Calculated properties

At the harmonic transition-state theory on RPBE//rev-vdW-DF2 level, the H-transfer step from adsorbed CH2N to the Cu(111) surface, CH2N* → HCN* + H* shows a log₁₀ of the forward rate constant k_f (s⁻¹) at 200 °C of 2.8, a log₁₀ of the forward rate constant k_f (s⁻¹) at 300 °C of 4.7, a log₁₀ of the forward rate constant k_f (s⁻¹) at 400 °C of 6.1 and a log10 of the backward rate constant in site⁻¹ s⁻¹ at 300 °C and unit coverages of 6.3.

At the harmonic transition-state theory on RPBE//rev-vdW-DF2 level, the reaction cyclo[CH2CH2CH2CH2CH2]* → cyclo[CH2CH2CH2CH2CH]* + H* on Si-terminated hexagonal MoSi2(10-11) (remark: the barrier may be too low, as DFT didn't follow the whole path; the reactant is unbound in this method, so this means little) shows a log₁₀ of the forward rate constant k_f (s⁻¹) at 200 °C of -6.1, a log₁₀ of the forward rate constant k_f (s⁻¹) at 300 °C of -3.0 and a log₁₀ of the forward rate constant k_f (s⁻¹) at 400 °C of -0.8.

At the harmonic transition-state theory on rev-vdW-DF2 level, the surface reaction cyclo[CCHCH(O)CH2CH2CH](ads) → cyclo[CCCH2CH2CH(O)CH](ads) + H(ads) on Ru(0001) (remark: this method missed its lab check on barriers) shows a log₁₀ of the forward rate constant k_f (s⁻¹) at 200 °C of 9.7, a log₁₀ of the forward rate constant k_f (s⁻¹) at 300 °C of 10.3, a log₁₀ of the forward rate constant k_f (s⁻¹) at 400 °C of 10.7 and a log10 of the backward rate constant in site⁻¹ s⁻¹ at 300 °C and unit coverages of 7.1.

According to harmonic transition-state theory on RPBE//rev-vdW-DF2, SiH3SiH* → SiH3* + SiH* on Co/Si-terminated CoSi(100) has a log₁₀ of the forward rate constant k_f (s⁻¹) at 200 °C of 8.6, a log₁₀ of the forward rate constant k_f (s⁻¹) at 300 °C of 9.3, a log₁₀ of the forward rate constant k_f (s⁻¹) at 400 °C of 9.9 and a log10 of the backward rate constant in site⁻¹ s⁻¹ at 300 °C and unit coverages of 11.6.

According to harmonic transition-state theory on optB88-vdW//rev-vdW-DF2, the reaction Al(N(CH3)2)(dmap)* → Al(dmap)* + N(CH3)2* on Al-terminated θ-CuAl2(001) (dmap: 1-dimethylamino-2-propoxide) (remark: the same calculation in rev-vdW-DF2 missed its lab check on barriers; the saddle has no imaginary mode on a rigid slab) has a log₁₀ of the forward rate constant k_f (s⁻¹) at 200 °C of 6.5, a log₁₀ of the forward rate constant k_f (s⁻¹) at 300 °C of 7.7, a log₁₀ of the forward rate constant k_f (s⁻¹) at 400 °C of 8.6 and a log10 of the backward rate constant in site⁻¹ s⁻¹ at 300 °C and unit coverages of 8.9.

According to harmonic transition-state theory on rev-vdW-DF2, the reaction Ni(iPr-amd)* + H* → Ni* + HiPr-amd* on Ni/Si-terminated NiSi(111) (HiPr-amd: N,N'-diisopropylacetamidine, iPr-amd: N,N'-diisopropylacetamidinate) (remark: this method missed its lab check on barriers; no saddle was found on the path) has a log₁₀(k_1/s⁻¹), forward step, per site with θ = 1 for each adsorbed reactant, T = 200 °C of -7.2, a log₁₀(k_1/s⁻¹), forward step, per site with θ = 1 for each adsorbed reactant, T = 300 °C of -3.4, a log₁₀(k_1/s⁻¹), forward step, per site with θ = 1 for each adsorbed reactant, T = 400 °C of -0.7 and a log10 of the backward rate constant in site⁻¹ s⁻¹ at 300 °C and unit coverages of 1.4.

According to harmonic transition-state theory on r²SCAN+rVV10//rev-vdW-DF2, the reaction Ir(acac)3* → Ir(acac)2* + acac* on Ir(111) precovered with 3.7 NH per nm² (1.61 nm² cell, acac: acetylacetonate) (remark: the same calculation in rev-vdW-DF2 missed its lab check on clean surfaces' barriers; the search may have missed a lower arrangement of the layer; may be too fast, as any rise to the separated fragments isn't counted) has a log₁₀ of the forward rate constant k_f (s⁻¹) at 200 °C of 0.3, a log₁₀ of the forward rate constant k_f (s⁻¹) at 300 °C of 1.9, a log₁₀ of the forward rate constant k_f (s⁻¹) at 400 °C of 3.1 and a log₁₀ of the reaction probability per gas-surface collision at 300 °C, without blocking by the layer of -4.8.

At the harmonic transition-state theory on rev-vdW-DF2 level, the surface reaction HCO(ads) → CH(ads) + O(ads) on C49-TiSi2(021) with Si termination (lattice parameters a < c < b) (remark: this method missed its lab check on barriers) shows a log₁₀ of the forward rate constant k_f (s⁻¹) at 200 °C of 10.0, a log₁₀ of the forward rate constant k_f (s⁻¹) at 300 °C of 10.4, a log₁₀ of the forward rate constant k_f (s⁻¹) at 400 °C of 10.8 and a log10 of the backward rate constant in site⁻¹ s⁻¹ at 300 °C and unit coverages of -6.5.